H2O2 adsorbed on amorphous HfO2 with 6.7 OH per nm², coverage 0.84 per nm², intact by r2SCAN+rVV10 (remark: one small patch, and a learned potential made the glass) -> shortest bond from adsorbate O to surface Hf 2.38 Å, shortest hydrogen bond (O-H···O, from the adsorbate's H to the acceptor) 1.58 Å, largest change in O-H bond length on adsorption 0.054 Å, largest change in O-O bond length on adsorption 0.008 Å